DFT results

When the (010) surface of YNiGe3 (Cmmm) (ending in 2 Ge over Ni) is calculated with r2SCAN, the surface energy γ is 1.6 J m-2.